DFT results

[r2SCAN+rVV10] Y4Bi2SbSe (space group P2/m): mean Bader charge (Y) = 1.71 e, mean Bader charge (Bi) = -1.73 e, mean Bader charge (Sb) = -1.85 e, mean Bader charge (Se) = -1.56 e